The initial uptake of GeH4 with no inhibitor on bare Si(100), with buckled dimers (p(2×2)) versus methylated amorphous SiO2 (a model of SiOCH), with 2.8 Si-CH3 and 1.4 OH per nm² (precursor at 10 Pa) was studied in transition-state theory on r2SCAN+rVV10 (no better than guessing on published processes) (remark: this method missed its lab check on sticking probabilities; first steps on ideal surfaces, not a film's selectivity; one patch of a glass that a learned potential made; the slab may have a lower form; this approach missed its lab check on selectivity; uptake on bare Si may be too low), where its base-10 logarithm of the relative uptake rate on bare silicon versus SiOCH at 400 °C equals 13.4, its base-10 logarithm of the relative uptake rate on bare silicon versus SiOCH at 500 °C equals 11.6 and its base-10 logarithm of the relative uptake rate on bare silicon versus SiOCH at 600 °C equals 10.0.